* CdGeSbAs (Cc): HSE06 hybrid DFT calculated direct band gap 0.29 eV, calculated band gap including spin-orbit coupling 0.18 eV